Computed values

When Li₂Al₂Se₃Te in C2 is calculated with r²SCAN (remark: without LO-TO splitting), the top zone-centre optical mode is 376 cm^-1.

When Sr₂ScNbO₆ in R3̄ (at the lattice parameters of Sr₂ScBiO₆) is calculated with HSE (remark: without LO-TO splitting), the top zone-centre optical mode is 787 cm^-1.

When SrLaAg₂Sn₂ in P3̄m1 is calculated with GGA-PBEsol (remark: without LO-TO splitting), the top zone-centre optical mode is 162 cm^-1.

We ran GGA-PBEsol on In₂Ga₂BNP₄ in Cm and found that its volume is 18 Å3/atom.

In the lab, SrAl2O4 (SOL-A) shows a formation enthalpy of -559.4 kcal/mol (298 K). When SrAl2O4 in C2 is calculated with LDA, the formation energy per atom is -3.4 eV/atom.

When MoAs₂ in C2/m (under 20 GPa) is calculated with r²SCAN, the θD from the mean sound velocity is 500.8 K.

We ran GGA-PBEsol on RaPbTeO₆ in P312 and found that its lowest q = 0 optical phonon frequency ν_opt (minus sign if imaginary) is 73.56 cm^-1, its mean high-frequency relative permittivity is 3.950, its polarization-averaged long-wavelength refractive index is 1.987 and its birefringence Δn (ne − no) is -0.248.

We ran HISS on ZrReS₄ in Cm and found that its theoretical bandgap is 0.0 eV.